Crystal  Space group  Case  Theory  Result
Sc2HfN3  P-3m1  -  r2SCAN+SOC  average DOS within approximately ±0.2 eV of the Fermi level 0.173 states/eV per atom
tetragonal BaAuIn2Si  I4mm  -  PBEsol  softest optical mode frequency at q = 0 (negative if unstable) 70.33 cm^-1; phonon-limited in-plane resistivity ρab at 300 K 18.25 μΩ cm; ρph(300 K) along c 53.63 μΩ cm; electron-phonon coupling parameter 0.381; electronic mean free path at T = 300 K 9.357 nm
trigonal HfSn4S6Se4  P3m1  -0.75% isotropic strain within the (0001) plane  rVV10  theoretical bandgap 0.24 eV
hexagonal AgMg5  P-62m  -  r²SCAN  average DOS within approximately ±0.4 eV of the Fermi level 0.279 states/eV per atom; largest normal-mode wavenumber at the simulation cell's Brillouin-zone center 287.5 cm^-1